Simulation summary

Task: estimate the PET-OMAD-S (machine-learned potential) result for orthorhombic In3GaP3Bi in Pmm2.
Answer: formation energy -0.12 eV/atom